Simulation summary

Task: estimate the DFT-PBEsol result for the solute element Mn at the (0001)-oriented free surface of Ru (space group P6$_{3}$/mmc) (one Mn adatom for each 8.1 Å of step, occupying an fcc hollow on the terrace, with the square-microfaceted close-packed A step, on a non-reconstructed (01$\bar{1}$9) vicinal face whose terraces average 10.5 Å across and are bounded alternately by A and B steps).
Answer: height relative to the unrelaxed terrace 1.91 Å and minimum Mn-Ru distance 2.51 Å

Task: estimate the DFT-PBEsol result for the solute Pd on the (111) surface of Cu (space group Fm-3m) (unreconstructed, with the B step (close-packed, with a triangular microfacet), on the vicinal (332) surface with terraces 11.7 Å wide, one Pd per 7.6 Å of step, with Pd as an adatom on the terrace, in an fcc hollow).
Answer: height relative to the unrelaxed terrace 1.84 Å and minimum Pd-Cu distance 2.42 Å

Task: estimate the DFT-PBEsol result for the solute element Ag at the (111)-oriented free surface of Al (space group Fm$\bar{3}$m) (stepped (332) slab, no reconstruction, step type: B (close-packed, triangular microfacet), terrace width: 13.1 Å, coverage: 1 Ag per 8.5 Å of step, adatom site: terrace hcp).
Answer: height relative to the unrelaxed terrace 1.88 Å and minimum Ag-Al distance 2.55 Å

Task: estimate the DFT-PBEsol result for adsorbed atomic C on the (111) surface of Ir (space group Fm-3m) (unreconstructed, with the B step (close-packed, with a triangular microfacet), on the vicinal (332) surface with terraces 12.5 Å wide, one C per 8.1 Å of step, with C in the terrace's middle, in an hcp hollow, bonded to 3 Ir of the terrace).
Answer: height relative to the unrelaxed terrace 1.03 Å and minimum C-Ir distance 1.94 Å